{"compound": "conversion of Al(N(CH3)2)2* and RhCl3* into Al(N(CH3)2)2Cl* and RhCl2* on aluminum/rhodium-terminated RhAl(110)", "method": "RPBE//rev-vdW-DF2", "remark": "this method puts whole depositions too far uphill", "reaction energy (each species adsorbed separately) [eV]": -1.20}
{"compound": "amorphous SiO2 with 4.1 OH per nm²", "system": "F atom (bonded to Si; accepting an H bond from O) of intact adsorbed SiF2, coverage 0.69 per nm²", "method": "PBEsol ΔSCF on r2SCAN+rVV10 geometries", "remark": "not checked against measurements; one small patch, and a learned potential made the glass; the surface is metastable, as it has a lower form; at best metastable, as a reacted form is lower", "core-level F 1s binding-energy shift (relative to F bonded to Si in gaseous SiF2) [eV]": -1.84}
{"compound": "(011) surface of antipolar orthorhombic (Pbca) Hf0.5Zr0.5O2", "system": "long axis a, with water at a chemical potential of -1.0 eV from a free molecule's energy at 0 K, lowest termination found", "method": "r2SCAN+rVV10", "remark": "not checked against measurements", "surface energy [J/m²]": 2.06, "water coverage [H2O per nm²]": 0}
{"compound": "gas-phase reaction SiMe3(NiPr2) → SiHMe3 + iPrN=CMe2", "method": "transition-state theory on PBE0-D3(BJ)", "remark": "not checked against measurements", "log10 of the high-pressure rate constant in s⁻¹ (200 °C)": -22.2, "log10 of the high-pressure rate constant in s⁻¹ (300 °C)": -16.1, "log10 of the high-pressure rate constant in s⁻¹ (400 °C)": -11.7}
{"compound": "free pair of neutral zirconium and xenon atoms", "system": "lowest-energy electronic solution found, classical scattering integral over the repulsive part of the pair potential, energy as ECM", "method": "scalar-relativistic Hartree-Fock", "remark": "not checked against measurements", "momentum-transfer cross section (at 100 eV) [Å²]": 6.14, "momentum-transfer cross section (at 300 eV) [Å²]": 3.70, "momentum-transfer cross section (at 1000 eV) [Å²]": 1.94, "momentum-transfer cross section (at 3000 eV) [Å²]": 1.04}
{"compound": "perovskite SrHfO3 supercell of 8 formula units with 1 Hf replaced by Al and another 1 by Ta", "system": "lowest arrangement found, stress-free, space group P-1, pseudocubic axes a ≤ b ≤ c, single domain at 0 K and fixed strain", "method": "DFT (PBEsol)", "remark": "the same calculation in r2SCAN+rVV10 missed its lab check", "mean static permittivity": 38.6, "static permittivity along a": 36.3, "static permittivity along b": 39.0, "static permittivity along c": 40.6}
{"compound": "otherwise H-covered Si(001)-2×1", "system": "reaction SiCl3* + H* → SiCl2* + HCl(g) (elimination from an adsorbed fragment; the group's Cl leaves with the other site's H) at neighbouring atoms of two dimers in one row (Si-SiCl3 and Si-H), 2.36 nm² cell", "method": "rev-vdW-DF2//r2SCAN+rVV10", "remark": "not checked against measurements; a lower path may exist; the path's product lies well above the lowest", "reverse barrier (from the adsorbed products) [eV]": -0.05, "overall barrier (largest rise from any state to a later one, desorption included) [eV]": 3.33}
{"compound": "a-In–Ga–Zn–O with cation ratio In:Ga:Zn = 1:4:1", "system": "O atom (of a hydroxyl; neighbours Ga at 1.92 Å (which has 5 O), Ga at 2.04 Å (5 O), In at 2.55 Å (6 O); H at 0.991 Å; 0.99 Å from the defect) at interstitial H (charge -1; as a hydroxyl; nearest metals Ga at 2.4 Å, Ga at 2.5 Å, In at 2.6 Å, Ga at 2.7 Å and In at 2.9 Å)", "method": "LAK ΔSCF on r2SCAN geometries", "remark": "a learned potential made the glass; metals trap two of the electrons, and in HSE06 such forms are almost never as stable as charge +1; includes a lasting rearrangement of the glass; without the cell's charged background, about 0.2 eV higher per unit of positive charge", "core-level O 1s binding-energy shift (relative to its element's mean in the defect-free film) [eV]": 1.50}
{"compound": "gaseous Pb(acac)2", "system": "from the crystal with space group P21/c, 4 formula units per primitive cell", "method": "rev-vdW-DF2", "dipole moment [D]": 1.96, "lowest harmonic wavenumber [cm-1]": 30, "mean Pb-O bond length [Å]": 2.333}
{"compound": "the gas-phase oxidative addition Ir(EtCp) + CH4 → IrH(EtCp)(CH3)", "method": "ωB97X-D3(BJ)", "C-H distance (broken bond, in the product) [Å]": 2.48, "C-H Mayer bond order (broken bond, in the product)": 0.03, "Ir-C distance (new bond in the product) [Å]": 2.05, "Ir-C Mayer bond order (new bond in the product)": 0.97, "Ir-H distance (new bond in the product) [Å]": 1.61, "Ir-H Mayer bond order (new bond in the product)": 0.95}
{"compound": "gas-phase dissociative electron attachment e⁻ + Mo(NtBu)2Cl → Mo(NtBu)2⁻ + Cl", "method": "r2SCAN-D4//ωB97X-D3(BJ)", "remark": "not checked against measurements", "thermochemical threshold energy at 0 K [eV]": 3.56}
{"compound": "gas-phase reaction GaCl2(NHEt) → GaCl2 + NHEt", "method": "PBE0-D3(BJ)", "Ga-N distance to the leaving ligand in the reactant [Å]": 1.782, "total Wiberg-Mayer bond order to the leaving ligand": 1.02, "relaxed force constant of the bond that breaks [N/m]": 403, "Bader charge on the leaving ligand in the reactant [e]": -0.47, "electronic dissociation energy to unrelaxed fragments [kJ/mol]": 344}
{"compound": "MgO", "space_group": "Fm-3m", "system": "interstitial N, charge -1, no free-carrier scattering, 1e20 defects/cm³, 300 K, relaxation-time approximation", "method": "HSE06 (partly with r2SCAN force constants) + T-matrix and Boltzmann transport", "remark": "the same calculation in r2SCAN missed its lab check on dopants that give free carriers; the defect's scattering is probably a little low", "phonon frequency (below which 50% of the heat is carried) [THz]": 5.6, "phonon mean free path (below which 50% of the heat is carried) [nm]": 32}
{"compound": "a-In–Ga–Zn–O with cation ratio In:Ga:Zn = 2:1:3", "system": "Zn atom (bonded to 4 O; 3.08 Å from the defect) at interstitial H (charge -1; as H on metal; nearest metals In at 1.7 Å, Ga at 2.6 Å, Zn at 2.7 Å, Ga at 2.8 Å and Zn at 3.1 Å)", "method": "LAK on r2SCAN geometries", "remark": "such values missed their lab check; a learned potential made the glass; usually not the lowest form at this charge; includes a lasting rearrangement of the glass", "quadrupole coupling C_Q of ⁶⁷Zn [MHz]": 29.6}
{"compound": "hydroxylated monoclinic HfO2(-111) surface (2.3 terminal OH/nm², 2.3 bridging OH/nm²)", "system": "surface O atom (bonded to 3 Hf, and to Hf of the adsorbate; 1.3 Å below the adsorbate-free surface's top heavy atom) beside reacted Hf(NMe2)4 (split into C6H18HfN3 (on Hf and O) and C2H7N (with H from the slab, with no bond to the surface)), surface coverage 0.76 nm⁻²", "method": "HSE06 ΔSCF on r2SCAN+rVV10 geometries", "remark": "its lab check passed, but had no case like this; other products may be lower", "core-level O 1s binding energy (from the vacuum level of the adsorbate-free surface, calibrated to one measured line) [eV]": 535.16, "core-level O 1s binding-energy shift (relative to the substrate's own line) [eV]": -0.03}
{"compound": "model native oxide of W: a-WO3, 4.1 OH nm⁻²", "system": "reaction HfCp2Cl2 → Hf(C5H5)2Cl* + Cl* (HfCp2Cl2 = dichlorobis(cyclopentadienyl)hafnium), 1.46 nm² of surface per supercell", "method": "r2SCAN+rVV10", "remark": "this method missed its lab check on barriers; a lower path may exist; one patch of a glass that a learned potential made", "activation barrier (from the adsorbed state) [eV]": 0.37, "transition-state energy (relative to the separated reactants) [eV]": -0.64}
{"compound": "interstitial O in amorphous In-Ga-O with an In/Ga atomic ratio of 3/1", "system": "site with a peroxo group for q = 0, binding Ga (1.96 Å) and In (2.20 Å) through one O, Ga (1.88 Å) and In (2.56 Å) through the other", "method": "HISS", "remark": "a learned potential made the glass; not checked against measurements, and a related check on crystals missed; a single hole may be bound too weakly; one site in one model", "transition level below conduction band (0/-1) [eV]": 0.68, "transition level below conduction band (-1/-2) [eV]": 1.66, "transition level above valence band (0/-1) [eV]": 2.57, "transition level above valence band (-1/-2) [eV]": 1.59}
{"compound": "TiN(111), with a full layer of F in the places of the next N", "method": "RPBE on r2SCAN+rVV10 geometries", "remark": "an idealized termination", "work function [eV]": 4.20}
{"compound": "aqueous hydrolysis of the silicon–nitrogen bond by H2O in silicon nitride modeled as the Si(NHSiH3)2(OH)-NHSiH3 cluster", "system": "+3 explicit H2O, pure H2O, direct, no adduct", "method": "LC-ωPBE-D3(BJ)/SMD//B3LYP-D4", "remark": "this method missed its lab check", "Gibbs energy of the reactant complex relative to the separated reactants (25 °C) [kJ/mol]": 20.0, "Gibbs energy of the transition state relative to the separated reactants (Si-O forms, Si-N breaks and 3 H transfers, 25 °C) [kJ/mol]": 101.8, "Gibbs energy of the product complex relative to the separated reactants (25 °C) [kJ/mol]": -13.7}
{"compound": "clean (111) surface of platinum", "system": "one impact of a neutral 4 eV Xe atom, 45° off-normal incidence, aimed along a line 1.53 Å from one top-layer Pt atom and 1.54 Å from another, substrate temperature 0 K, depths relative to the highest substrate atom, negative above it", "method": "r2SCAN molecular dynamics", "remark": "one trajectory, not a mean", "gain in potential energy (at 1.3 fs) [eV]": -0.06, "gain in potential energy (at 27.2 fs) [eV]": -0.09, "gain in potential energy (at 53.7 fs) [eV]": -0.11, "gain in potential energy (at 80.2 fs) [eV]": -0.04, "gain in potential energy (at 107.2 fs) [eV]": 0.29, "gain in potential energy (at 136.3 fs) [eV]": 1.22}
{"compound": "lone Rh atom on free-standing graphene with a single C vacancy, strained by +4% biaxially", "system": "at the energy maximum along the penetration reaction coordinate", "method": "r2SCAN+rVV10", "distance from the sheet's mid-plane [Å]": 0.00, "Bader charge of Rh [e]": 0.33, "shortest Rh-C distance [Å]": 1.80, "deformation energy of the sheet [eV]": 0.58}
{"compound": "heavily doped Ge (Fd-3m) with Sn substituting for 0.781% of the host atoms (3.4×10²⁰ cm⁻³)", "system": "periodically doped with neutral impurities, r2SCAN cell parameters from before doping, excluding SOC, CB edge read at the L point", "method": "r2SCAN meta-GGA", "remark": "not checked against measurements; other states lie between the host-like edges", "calculated gap between the doped cell's filled and empty bands (at the sampled k-points) [eV]": 0.377}
{"compound": "GaP (gallium phosphide)", "system": "Ni_Ga", "method": "HSE06 hybrid DFT", "distance from the Ni atom to its nearest neighbour, P (charge 0) [Å]": 2.28, "displacement of the Ni atom from the lattice site (charge 0) [Å]": 0.08, "distance from the Ni atom to its nearest neighbour, P (charge -1) [Å]": 2.29, "displacement of the Ni atom from the lattice site (charge -1) [Å]": 0.11, "distance from the Ni atom to its nearest neighbour, P (charge -2) [Å]": 2.25, "displacement of the Ni atom from the lattice site (charge -2) [Å]": 0.05}
{"compound": "molybdenum solute at the Σ9 (114)[1-10] coincidence-site-lattice symmetric tilt boundary in bcc tungsten", "system": "one segregated atom for every 0.85 nm² of boundary", "method": "RPBE", "remark": "only its sign in r2SCAN was checked against measurements", "Rice-Wang change in the work of separation per solute atom (negative if embrittling) (solute left where the cleavage finds it) [eV]": -0.08}